DFT results

Formula & Symmetry & Case & Theory & Remark & Substitution energy [eV] \\
\hline
trigonal lanthanum gold zinc arsenide LaAuZnAs2 & P3m1, #156 & cadmium-on-zinc substitution, substituted fraction x = 1/9 & DFT-PBEsol & - & -0.01 \\
orthorhombic IrAg2Zn8 intermetallic & Immm, #71 & gold-on-silver substitution, substituted fraction x = 1/8 & PET-OMAD-S (machine-learned potential) & - & -0.53 \\
monoclinic gallium(III) selenide & - & copper-on-gallium substitution (site 2 of 2), substituted fraction x = 1/12 & r²SCAN+rVV10 & doubtful: it includes the strain energy of another functional's geometry & 2.22 \\
orthorhombic calcium gallium oxide Ca2Ga2O5 & Ima2, #46 & manganese-on-calcium substitution, substituted fraction x = 1/8 & vdW-DF2 & doubtful: it includes the strain energy of another functional's geometry & 4.24 \\